Calculated properties

formula; symmetry; functional; result; experiment
intermetallic Mg2Co3Ga4; Fmmm; r2SCAN; calculated Eg 0.0 eV; -
Fe1 O4 P1; C2221; r2SCAN+U shifted to the HSE06 gap; "refractive index na at 589 nm 1.68; refractive index at 589 nm for light polarized along b 1.68; refractive index n in the crystallographic c direction at λ = 589 nm 1.69"; Fe1 O4 P1 (heterosite, Pnma): refractive index = 1.86 (at 589 nm, least principal value, natural mineral, may contain Mn), refractive index = 1.91 (at 589 nm, greatest principal value, natural mineral, may contain Mn)
potassium cerium uranium telluride K3Ce3UTe8; R-3m; r2SCAN+rVV10; "principal EFG component Vzz at the K site -0.74 ×10²¹ V/m²; (Vxx − Vyy)/Vzz at the K site 0.04; K quadrupolar coupling magnitude 1.07 MHz; highest zero-field quadrupole resonance frequency of the K nuclei 0.537 MHz"; -
MgNiSn3; C2/m; r2SCAN; ΔHf 0.0 eV/atom; -